Simulation summary

Compound & System & Method & Remark & Result \\
\hline
NiCl2(10-14) with one added NiCl2 unit & added Ni atom (originally bonded to 4 Cl) carrying 1 en (en = ethylenediamine), 1.44 nm² cell & r²SCAN+rVV10 & - & q_Bader(Ni) 1.11 e; Σq_Bader over the ligands 0.27 e; Δz of the Ni atom (positive outward) 0.63 Å; d_min(Ni–surface) 2.29 Å; Nb(Ni–surface), remaining 3 \\
hafnon (hafnium silicate) & Ni substitutional on Hf (Ni_Hf) & r²SCAN & this charge state isn't settled & Bader charge on Ni for defect charge state q = 0 1.56 e \\